formula & space group & theory & result \\
\hline
V-Mo-Al compound VMo5Al2 & P-4m2 & r²SCAN & DOS(E_F) 0.30 per eV per atom \\
La-Au-In compound La6AuIn & I4/mmm & r²SCAN & K_0 39 GPa \\
strontium tin antimonide SrSn3Sb4 & Pnma & r²SCAN+rVV10 & fraction of incident sunlight absorbed by an opaque specimen 51 %; fraction of daylight transmitted by a 10-nm-thick film 16 %; width of the hyperbolic region 0.00 eV; mean interband ε″ (800–2500 nm) 7.1 \\
hafnium rhodium zinc germanide HfRh4Zn2Ge & P4/mmm & r²SCAN & modulus of rigidity 78.0 GPa; E 208 GPa; Poisson's ratio 0.33; theoretical density 11.6 g/cc; B 207 GPa; universal anisotropy factor A_U 0.79 \\